First-principles data

P substituting for S (next to 1 Mg and 3 Zn) in MgZn2S3 (Pmn21) (1 in 12) was studied in PBEsol (remark: doubtful: the moment doesn't fit the electron count, so bands are partly filled on this k-mesh), where its total magnetization of the cell equals 0.775 Bohr magnetons and its max. atomic spin moment ms equals 0.217 Bohr magnetons. rhombohedral LaS2Y(11-20) (R-3m, no. 166) (d_slab = 5.9 Å) was studied in r2SCAN, where its vacuum work function equals 2.28 eV. The (11-20) surface of Sc2SbSe (P-6m2) (7.9 Å film) was studied in HSE06, where its density of states within about 0.2 eV of the Fermi energy equals 0.520 states/eV per atom. tetragonal CaMg6Y (P4/mmm, no. 123) was studied in r2SCAN, where its cell length a equals 6.703 Å and its lattice parameter c equals 4.649 Å. tetragonal AlTa2W (P4/mmm, no. 123) was studied in PBEsol, where its bulk elastic modulus equals 207 GPa. Within r2SCAN+D4+SOC, a Bi substitutional on Sb (Bi_Sb) in trigonal KNaRbSb (P-3m1, no. 164) (1 of 8 replaced) is found to have an energy of substitution of 0.26 eV. A Pb substitutional on Zn (Pb_Zn) in zincblende zinc monoselenide (with 3.7% lead) was studied in EV93, where its calculated largest gap near EF equals 1.010 eV and its calculated E_gap (HOMO-LUMO) equals 1.010 eV. Measurements on undoped ZnSe (F-43m) find a band gap of 2.58 eV (298 K). Within BEEF-vdW, rhombohedral Ba5Sr2(11-20) (R-3m, no. 166) (d_slab = 6.8 Å) is found to have a vacuum work function of 2.54 eV. Within HSE06, a Te substitutional on As (Te_As) (site 1 of 2) in orthorhombic Al2AsP (C222, no. 21) (1 of 12 replaced) (remark: doubtful: it includes the strain energy of another functional's geometry) is found to have an energy of substitution of 1.40 eV. tetragonal Ag2RhZr (I4/mmm, no. 139) was studied in SevenNet-0 (machine-learned potential) (remark: without LO-TO splitting), where its highest phonon wavenumber at q = 0 (without LO–TO splitting) equals 203 1/cm. rhombohedral Ba2Ga6PdPt (R-3m, no. 166) was studied in PBEsol (remark: without LO-TO splitting), where its highest phonon wavenumber at q = 0 (without LO–TO splitting) equals 288 1/cm. Within DD-RSH-CAM, a neutral Sn vacancy (V_Sn) (6-fold site) in orthorhombic tritin tetraoxide (Pbam, no. 55) (calculated in a cell of 42 atoms) is found to have a calculated largest gap near EF of 1.121 eV. In experiments on undoped Sn3O4 (phase not stated), the band gap is 2.9 eV (approximate value). Within r2SCAN+D3(BJ)-ATM+SOC, a Pt substitutional on Ag (Pt_Ag) in rhombohedral Ag2AuCa4 (R-3m, no. 166) (1 of 8 replaced) (remark: doubtful: it includes the strain energy of another functional's geometry) is found to have an energy of substitution of -1.63 eV. A Mn substitutional on Co (Mn_Co) (site 2 of 2) in tetragonal Co4NiPt5 (P4/mmm, no. 123) (with 12.5% manganese) was studied in SOGGA11, where its density of states within about 0.4 eV of the Fermi energy equals 1.321 states/eV per atom, its spin polarization around the Fermi energy equals -41.52 %, its total magnetization of the cell equals 21.17 Bohr magnetons and its max. atomic spin moment ms equals 3.400 Bohr magnetons. A Hg substitutional on Ga (Hg_Ga) (5-fold site) in tetragonal Al4Ga3La2Zn (P-4m2, no. 115) (1 of 12 replaced) was studied in r2SCAN, where its cell length a equals 4.368 Å, its lattice parameter c equals 10.71 Å, its doped-site bond distance d_avg, averaged over the 5 nearest neighbours equals 2.656 Å and its relative change in volume per atom equals 0.617 %. NaFeO6I (P312) was studied in LDA+U, where its net spin moment equals 0.22 μ_B/atom. orthorhombic CdKS4SiTl (I222, no. 23) was studied in PBEsol, where its hole effective mass mh* harmonically averaged over directions equals 1.394 m_e. A Br substitutional on S (Br_S) (site 4 of 4) in orthorhombic NbS8Ta2W (Pmm2, no. 25) (1 of 32 replaced) was studied in LDA, where its density of states within about 0.4 eV of the Fermi energy equals 0.505 states/eV per atom. Within r2SCAN+rVV10, orthorhombic HfNiSi3(0 1 0) (Cmmm, no. 65) (d_slab = 10.1 Å) is found to have a surface formation energy of 2.07 J/m². Within HISS, a (100) film of InAlO3 (about 10 Å thick (on the ordered crystal's own axes), with Se for the outermost O) is found to have a calculated direct band gap of 2.536 eV. A Sb substitutional on Se (Sb_Se) (next to 1 Cu and 1 Nb) in monoclinic Cu2KNbSe4 (Pm, no. 6) (1 of 16 replaced) was studied in r2SCAN+D3(BJ), where its energy of substitution equals 2.45 eV. Within HSE06, hexagonal dinickel silicide(10-10) (P-62m, no. 189) (d_slab = 22.1 Å) is found to have a density of states within about 0.2 eV of the Fermi energy of 0.280 states/eV per atom. Within r2SCAN, a Cd substitutional on Cu (Cd_Cu) (site 5 of 5) in monoclinic AgCu7 (P2/m, no. 10) (1 of 28 replaced) is found to have a density of states within about 0.4 eV of the Fermi energy of 0.284 states/eV per atom. vacancy-ordered double perovskite cesium hexachlorotellurate(IV) was studied in PBE0@PBE, where its calculated direct band gap equals 4.353 eV. A Ge substitutional on Ag (Ge_Ag) in delafossite silver aluminium oxide (R-3m, no. 166) (with 14.3% germanium) was studied in mTASK, where its total magnetization of the cell equals 0.997 Bohr magnetons and its max. atomic spin moment ms equals 0.267 Bohr magnetons. Within r2SCAN, orthorhombic Ga3Mn2Ti(1 0 0) (Cmmm, no. 65) (d_slab = 7.6 Å) (remark: doubtful) is found to have a vacuum work function of 4.25 eV. rhombohedral Ga3Pt3Sc(10-11) (R-3, no. 148) (d_slab = 11.0 Å) was studied in r2SCAN+rVV10, where its calculated energy band gap equals 0.00 eV. Within optB86b-vdW, orthorhombic MnNi3Se2Te2 (Cmm2, no. 35) (remark: doubtful: it includes the strain energy of another functional's geometry) is found to have a formation energy of -0.23 eV/atom. Within LDA, a neutral Zn vacancy (V_Zn) (next to 4 S) in monoclinic HgS3Te2Zn4 (Cm, no. 8) (30 atoms per supercell, pure elements as reference) (remark: doubtful: it includes the strain energy of another functional's geometry) is found to have a formation energy of 3.02 eV. Within HSE06, a (110) film of Mg4In3Ga2 (about 8 Å thick (on the ordered crystal's own axes), with Cd for the outermost In) (remark: doubtful: this k-mesh is coarse for a metal) is found to have a vacuum work function of 3.84 eV. Within PBEsol, orthorhombic CuGe2Mg2Ni (Ibam, no. 72) is found to have a formation energy of -0.29 eV/atom. In2Ga6As2Bi3Sb3 (C2) was studied in PBEsol, where its calculated energy band gap equals 0.00 eV.